Computed values

Crystal & Space group & Functional & Result \\
\hline
Ge3HfIr4La2 & P-4m2 & r2SCAN & absorptive part of the interband relative permittivity at 0.5 eV 39; absorptive part of the interband relative permittivity at 0.75 eV 32; absorptive part of the interband relative permittivity at 1 eV 27; absorptive part of the interband relative permittivity at 1.25 eV 18; absorptive part of the interband relative permittivity at 1.5 eV 17; absorptive part of the interband relative permittivity at 2 eV 14 \\
AuRuY2 & P4/mmm & r2SCAN & absorptive part of the interband relative permittivity at 3 eV 11; absorptive part of the interband relative permittivity at 5 eV 7.3 \\
Ba2Pd2Sn & Immm & r2SCAN & absorptive part of the interband relative permittivity at 3 eV 7.9; absorptive part of the interband relative permittivity at 5 eV 5.8 \\
LaNiPtY & Amm2 & r2SCAN & absorptive part of the interband relative permittivity at 0.5 eV 63; absorptive part of the interband relative permittivity at 0.75 eV 35; absorptive part of the interband relative permittivity at 1 eV 20; absorptive part of the interband relative permittivity at 1.25 eV 19; absorptive part of the interband relative permittivity at 1.5 eV 20; absorptive part of the interband relative permittivity at 2 eV 18 \\
AlHf2Pd2 & P4/mbm & r2SCAN & absorptive part of the interband relative permittivity at 3 eV 14; absorptive part of the interband relative permittivity at 5 eV 9.7 \\
RhIr2Ga4 & I4/mmm & r2SCAN & absorptive part of the interband relative permittivity at 0.5 eV 53; absorptive part of the interband relative permittivity at 0.75 eV 63; absorptive part of the interband relative permittivity at 1 eV 52; absorptive part of the interband relative permittivity at 1.25 eV 18; absorptive part of the interband relative permittivity at 1.5 eV 11; absorptive part of the interband relative permittivity at 2 eV 18 \\
InRu4Y5 & P4/mmm & r2SCAN & absorptive part of the interband relative permittivity at 3 eV 13; absorptive part of the interband relative permittivity at 5 eV 8.3 \\
La2Pd4SnP3 & P-4m2 & r2SCAN & absorptive part of the interband relative permittivity at 0.5 eV 68; absorptive part of the interband relative permittivity at 0.75 eV 34; absorptive part of the interband relative permittivity at 1 eV 24; absorptive part of the interband relative permittivity at 1.25 eV 17; absorptive part of the interband relative permittivity at 1.5 eV 15; absorptive part of the interband relative permittivity at 2 eV 15 \\
Au2TiAl & Fm-3m & r2SCAN & absorptive part of the interband relative permittivity at 0.5 eV 23; absorptive part of the interband relative permittivity at 0.75 eV 28; absorptive part of the interband relative permittivity at 1 eV 28; absorptive part of the interband relative permittivity at 1.25 eV 26; absorptive part of the interband relative permittivity at 1.5 eV 16; absorptive part of the interband relative permittivity at 2 eV 12 \\
CS5Sc5 & C2/m & r2SCAN & absorptive part of the interband relative permittivity at 0.5 eV 2.9; absorptive part of the interband relative permittivity at 0.75 eV 1.8; absorptive part of the interband relative permittivity at 1 eV 1.4; absorptive part of the interband relative permittivity at 1.25 eV 1.8; absorptive part of the interband relative permittivity at 1.5 eV 0.85; absorptive part of the interband relative permittivity at 2 eV 3.3 \\
Al2MgZr & P4/mmm & r2SCAN & absorptive part of the interband relative permittivity at 0.5 eV 18; absorptive part of the interband relative permittivity at 0.75 eV 18; absorptive part of the interband relative permittivity at 1 eV 18; absorptive part of the interband relative permittivity at 1.25 eV 18; absorptive part of the interband relative permittivity at 1.5 eV 18; absorptive part of the interband relative permittivity at 2 eV 24 \\
YNiGa & P-62m & r2SCAN & absorptive part of the interband relative permittivity at 3 eV 15; absorptive part of the interband relative permittivity at 5 eV 6.3 \\
AsAuLa2 & Cmcm & r2SCAN+rVV10 & absorptive part of the interband relative permittivity at 3 eV 8.1; absorptive part of the interband relative permittivity at 5 eV 7.7 \\
Al2Mg2Zn & P4/mbm & r2SCAN & absorptive part of the interband relative permittivity at 0.5 eV 31; absorptive part of the interband relative permittivity at 0.75 eV 28; absorptive part of the interband relative permittivity at 1 eV 45; absorptive part of the interband relative permittivity at 1.25 eV 71; absorptive part of the interband relative permittivity at 1.5 eV 58; absorptive part of the interband relative permittivity at 2 eV 34 \\
Ni2SeTaTe2 & P21/m & r2SCAN+rVV10 & absorptive part of the interband relative permittivity at 0.5 eV 21; absorptive part of the interband relative permittivity at 0.75 eV 11; absorptive part of the interband relative permittivity at 1 eV 8.1; absorptive part of the interband relative permittivity at 1.25 eV 9.1; absorptive part of the interband relative permittivity at 1.5 eV 9.8; absorptive part of the interband relative permittivity at 2 eV 12 \\
Ba2Pt3Si4Zn & P-4m2 & r2SCAN & absorptive part of the interband relative permittivity at 3 eV 6.7; absorptive part of the interband relative permittivity at 5 eV 7.2 \\
CrIrNiRh & Pmm2 & r2SCAN & absorptive part of the interband relative permittivity at 0.5 eV 102; absorptive part of the interband relative permittivity at 0.75 eV 63; absorptive part of the interband relative permittivity at 1 eV 54; absorptive part of the interband relative permittivity at 1.25 eV 49; absorptive part of the interband relative permittivity at 1.5 eV 40; absorptive part of the interband relative permittivity at 2 eV 38 \\
BaRhSn5 & P4/mmm & r2SCAN & absorptive part of the interband relative permittivity at 3 eV 14; absorptive part of the interband relative permittivity at 5 eV 5.2 \\
Ru2Sc5 & C2/c & r2SCAN & absorptive part of the interband relative permittivity at 3 eV 18; absorptive part of the interband relative permittivity at 5 eV 7.4 \\
AgTi3 & P4/nmm & r2SCAN & absorptive part of the interband relative permittivity at 0.5 eV 67; absorptive part of the interband relative permittivity at 0.75 eV 42; absorptive part of the interband relative permittivity at 1 eV 39; absorptive part of the interband relative permittivity at 1.25 eV 39; absorptive part of the interband relative permittivity at 1.5 eV 33; absorptive part of the interband relative permittivity at 2 eV 21 \\
Ir3Re & P63/mmc & r2SCAN & absorptive part of the interband relative permittivity at 3 eV 36; absorptive part of the interband relative permittivity at 5 eV 12 \\
CaLaZn10 & Pmmm & r2SCAN & absorptive part of the interband relative permittivity at 3 eV 13; absorptive part of the interband relative permittivity at 5 eV 5.7 \\
BaPtSi4 & C2/m & r2SCAN & absorptive part of the interband relative permittivity at 0.5 eV 22; absorptive part of the interband relative permittivity at 0.75 eV 23; absorptive part of the interband relative permittivity at 1 eV 29; absorptive part of the interband relative permittivity at 1.25 eV 28; absorptive part of the interband relative permittivity at 1.5 eV 26; absorptive part of the interband relative permittivity at 2 eV 23 \\
CoMnTa & Imma & r2SCAN & absorptive part of the interband relative permittivity at 3 eV 19; absorptive part of the interband relative permittivity at 5 eV 11 \\
BaCuPSn & P4/nmm & r2SCAN+rVV10 & absorptive part of the interband relative permittivity at 3 eV 8.9; absorptive part of the interband relative permittivity at 5 eV 6.3 \\
AlHfMoTi & P4mm & r2SCAN & absorptive part of the interband relative permittivity at 3 eV 23; absorptive part of the interband relative permittivity at 5 eV 9.2 \\
Ta3Ru2Pt & Pmma & r2SCAN & absorptive part of the interband relative permittivity at 3 eV 21; absorptive part of the interband relative permittivity at 5 eV 14 \\
Ga3RhSr2Zn4 & P-4m2 & r2SCAN & absorptive part of the interband relative permittivity at 0.5 eV 61; absorptive part of the interband relative permittivity at 0.75 eV 60; absorptive part of the interband relative permittivity at 1 eV 30; absorptive part of the interband relative permittivity at 1.25 eV 26; absorptive part of the interband relative permittivity at 1.5 eV 26; absorptive part of the interband relative permittivity at 2 eV 15 \\
In3SrY2 & P4/mmm & r2SCAN & absorptive part of the interband relative permittivity at 3 eV 9.8; absorptive part of the interband relative permittivity at 5 eV 4.5 \\
AgS8Zr4 & F-43m & r2SCAN & absorptive part of the interband relative permittivity at 3 eV 7.4; absorptive part of the interband relative permittivity at 5 eV 7.4 \\
D023 Cu3Zn & I4/mmm & r2SCAN & absorptive part of the interband relative permittivity at 0.5 eV 161; absorptive part of the interband relative permittivity at 0.75 eV 44; absorptive part of the interband relative permittivity at 1 eV 12; absorptive part of the interband relative permittivity at 1.25 eV 5.4; absorptive part of the interband relative permittivity at 1.5 eV 3.0; absorptive part of the interband relative permittivity at 2 eV 2.5 \\
Ge4PtSr2Zn3 & P-4m2 & r2SCAN & absorptive part of the interband relative permittivity at 0.5 eV 72; absorptive part of the interband relative permittivity at 0.75 eV 51; absorptive part of the interband relative permittivity at 1 eV 42; absorptive part of the interband relative permittivity at 1.25 eV 20; absorptive part of the interband relative permittivity at 1.5 eV 10; absorptive part of the interband relative permittivity at 2 eV 8.6 \\